## ordered Hg₀.₅Cd₀.₅S₀.₅Se₀.₅ (R3m, rhombohedral)
Stillinger-Weber (force field) results
bulk modulus B_0: 58 GPa